Computed values

Calculations on TiRu4Ta3O16 [Pmm2] with r2SCAN yield a volume of 11.1 Å³/atom.